Simulation summary

crystal & space group & method & atomic volume [Å3/atom] \\
\hline
Th$_2$In & #140 & r2SCAN+rVV10 & 30 \\